When Zn3Ca2 [P-3m1, No. 164] is calculated with PBEsol, the density of states within about 0.2 eV of the Fermi level is 0.659 states/eV per atom, the Drude plasma energy (mean over directions) is 5.008 eV, the Drude plasma energy (in the basal plane) is 5.424 eV, the resistivity times mean free path, ρλ (mean over directions) is 13.73 10⁻¹⁶ Ω m², the resistivity times mean free path, ρλ (in the basal plane) is 12.65 10⁻¹⁶ Ω m² and the resistivity times mean free path, ρλ (along c) is 16.58 10⁻¹⁶ Ω m².